Computed values

CsHgZnBiTe in Cmm2, temperature: 300 | Boltzmann equation in PET-MAD, on a structure that the potential relaxed and DFT didn't | mean width of the phonons, as a share of their frequency, at 300 K by the Boltzmann equation in a learned potential: 9.02 %